{"compound": "tricopper germanide(211) surface", "space_group": "#225", "method": "r²SCAN", "E_vac − EF [eV]": 4.71, "expt.": "Cu3Ge (ε1 (orthorhombic), Pmmn): work function 4.47 eV (film, epitaxial on c-plane sapphire, twinned, average over surface, KPFM)"}
{"compound": "SnAu2BaS4", "space_group": "#23", "method": "strained cells' stresses (r2SCAN+rVV10)", "P-wave modulus (AMSET input) [GPa]": 51}
{"compound": "Mg4RhAu6Ga6", "space_group": "Im-3m", "method": "PBEsol", "volume per atom [Å³/atom]": 16.9}
{"compound": "Nb4Ga4Sr7BaO24(210) surface", "space_group": "#215", "method": "r²SCAN", "remark": "perhaps lowered by a distortion", "surface energy [J/m²]": 1.45}